Computed values

B3LYP-D4/C-PCM with no outer waters gives [In(NH3)(H2O)5]³⁺(aq) (octahedral, S = 0) a bond distance between In and the ammonia nitrogen of 2.193 Å, a shortest In–OH2 bond length of 2.212 Å and a longest In–O(H2O) bond of 2.222 Å.